## Rb5DyO4 in Pbca
r2SCAN results
enthalpy of formation: -1.82 eV atom⁻¹

## triclinic FeLaGe in P-1
r2SCAN results
enthalpy of formation: -0.42 eV atom⁻¹

## tetragonal AlCu3Se4 in I-42m
r2SCAN results
enthalpy of formation: -0.48 eV atom⁻¹

## orthorhombic ZnMg3Se4 in Pmn21
r²SCAN+rVV10 results
enthalpy of formation: -1.29 eV atom⁻¹

## monoclinic K3NdP2O8 in P21/m
r2SCAN results
enthalpy of formation: -2.81 eV atom⁻¹

## hexagonal SnPd2Te in P-6m2
r²SCAN+rVV10 results
enthalpy of formation: -0.47 eV atom⁻¹

## orthorhombic TaTiB3 in Cmcm
r2SCAN results
enthalpy of formation: -1.01 eV atom⁻¹

## triclinic TiNa4O4 in P-1
r2SCAN results
enthalpy of formation: -2.34 eV atom⁻¹

## tetragonal ZnCd3Ag4 in P4/mmm
r2SCAN results
enthalpy of formation: -0.06 eV atom⁻¹

## triclinic Bi16FeMg7Ca16 in P1
r²SCAN+rVV10 results
enthalpy of formation: -0.85 eV atom⁻¹

## orthorhombic Pb4Hg2Cs in Cmmm
r²SCAN+rVV10 results
enthalpy of formation: -0.13 eV atom⁻¹

## Y2ZnCo2(CN)12 in P1, no spin
r2SCAN results
enthalpy of formation: -0.08 eV atom⁻¹

## tetragonal CdAg2SiTe4 in I-42m
HSE06+D3 results
enthalpy of formation: -0.17 eV atom⁻¹

## trigonal In32Sc15LaO72 in P3
r2SCAN results
enthalpy of formation: -2.47 eV atom⁻¹

## hexagonal MgCs6Te4 in P63mc
r²SCAN+rVV10 results
enthalpy of formation: -1.28 eV atom⁻¹

## rhombohedral GaIr3Pu2 in R-3m
r2SCAN results
enthalpy of formation: -0.78 eV atom⁻¹

## monoclinic Lu2GeO5 in C2/c
HSE06 results
enthalpy of formation: -3.00 eV atom⁻¹

## tetragonal CuNi4La2Ge3 in P-4m2
r2SCAN results
enthalpy of formation: -0.59 eV atom⁻¹

## orthorhombic In2HgEr in Cmcm
r²SCAN+rVV10 results
enthalpy of formation: -0.45 eV atom⁻¹

## Ta24W7Sb in Fmmm
r2SCAN results
enthalpy of formation: -0.05 eV atom⁻¹

## cubic Sn15PtTe16 in Im-3m
r²SCAN+rVV10 results
enthalpy of formation: -0.24 eV atom⁻¹

## monoclinic MnCeRb2O4 in P2/m
r²SCAN+U results
enthalpy of formation: -2.40 eV atom⁻¹

## rhombohedral Ta3Mg5N8 in R-3m
r2SCAN results
enthalpy of formation: -1.31 eV atom⁻¹

## cubic Cu63Cr in Fm-3m
revTPSS results
enthalpy of formation: 0.01 eV atom⁻¹